Computed values

Calculations on La3In (P63/mmc) with a sum over the Fermi surface (r²SCAN on LDA's structure, without spin-orbit coupling) yield a mean plasma frequency of 3.31 eV, a lowest intraband plasma frequency over all polarization directions of 2.44 eV, a ħω_p (largest principal component) of 3.67 eV, an RMS Fermi velocity v_F,rms of 3.02 10⁵ m/s, a product of bulk resistivity and electron mean free path of 15.0 10⁻¹⁶ Ω m² and a best-axis resistivity scaling figure of merit ρ_0 × λ of 12.8 10⁻¹⁶ Ω m².